Crystal	Symmetry	Case	Theory	Result	measured
Ca3 O1 Si1	No. 74	+1% equibiaxial strain in (001)	DFT-PBE	longest Ca bond length in the first coordination shell 2.403 Å; lattice strain perpendicular to the (001) planes -0.482 %	-
C2 Sc1 V1	No. 166	+1.5% equibiaxial strain in (0001)	DFT (LDA)	mean density of states in a window of roughly ±0.2 eV centred on EF 0.215 states/eV per atom; avg. Fermi velocity vF 3.966 10⁵ m/s; elastic strain energy 6.410 meV/atom; average in-plane stress (tensile positive) 6.915 GPa	-
ordered LiTa0.5Nb0.5O3	No. 148	-	revTPSS	computed smallest valence-to-conduction band gap at the same k-point 2.841 eV	-
Co3 Fe4 Ni1	No. 123	-	PET-OMat-S (machine-learned potential)	elastic modulus C44 117.1 GPa	-
B1 cadmium monoxide	-	-	AM05	VRH Poisson's ratio 0.350; longitudinal sound speed in the polycrystalline material 4.975 km/s; polycrystalline shear wave velocity 2.389 km/s; θD^el 339.1 K	Debye temperature 415 K (cubic)
ordered NbSSe0.5Te0.5	No. 156	using the Mo2S2SeTe cell parameters	DFT (LDA)	mean density of states in a window of roughly ±0.2 eV centred on EF 1.085 states/eV per atom	-
C1 Mo1 V1	No. 156	+0.5% equibiaxial strain in (11-20)	DFT-PBE	mean density of states in a window of roughly ±0.2 eV centred on EF 0.499 states/eV per atom; avg. Fermi velocity vF 4.502 10⁵ m/s; elastic strain energy 0.941 meV/atom; average in-plane stress (tensile positive) 2.650 GPa	-
LaVSe2Te2	P-6m2	-	PBE+D3(BJ)	mean density of states in a window of roughly ±0.2 eV centred on EF 0.526 states/eV per atom; spin polarization around the Fermi energy 80.25 %; largest local spin magnetic moment μ_spin 1.855 Bohr magnetons	-
paraelectric lithium metaniobate	-	-1% equibiaxial strain in (11-20)	DFT-PBEsol	lattice strain perpendicular to the (11-20) planes 0.616 %	-
Ga2AlP3	Cm	-	DFT-PBE	mean atomic volume 21 A^3/atom	-
PbSeO3 (lead(II) selenite)	-	2D sheet, +1.5% in-plane biaxial strain	DFT-PBEsol	effective mass of electrons 1.03 m0	-
S2 Te2 W1 Zr1	No. 187	-	PBE+D3(BJ)	calculated density 7.653 g cm⁻³; mean distance to the closest neighbouring atom 2.690 Å; a-axis lattice constant 3.282 Å; unit-cell edge length c 13.83 Å; ⟨d⟩ from the Zr site to its 6 NNs 2.943 Å	-